We ran DFT-r2SCAN on the 193Ir Mössbauer spectrum of Ni3Rh3Ir2 in C2/m, #12 and found that its isomer shift against Ir metal (Ir) is 0.80 mm/s.
When TbErCF2 in P3m1 is calculated with DFT-r2SCAN, the energy of formation is -2.7 eV/atom.
When Sc6C3S2 in C2/m, #12 is calculated with DFT-r2SCAN, the volume is 16 Å³/atom.
We ran DFT-r2SCAN on BaPt2InGa in P4/nmm, #129 and found that its mean Bader charge (Ba) is 1.32 e, its mean Bader charge (Pt) is -1.16 e, its mean Bader charge (In) is 0.47 e and its mean Bader charge (Ga) is 0.52 e.